Simulation summary

Formula, Space group, Functional, Remark, Formation energy referenced to the P1 phases of In5SnSb3Te and In5SnAs3Te [meV atom⁻¹]
In5SnSbAs2Te, "P1, no. 1", HSE, doubtful: it includes the strain energy of another functional's geometry, 3.485
In5SnSb2AsTe, P1, PBEsol+D3, doubtful: it includes the strain energy of another functional's geometry, 2.139